* PtCo<sub>4</sub> (I4/m, no. 87): PET-OMat-S (machine-learned potential) volume 12 Å3/atom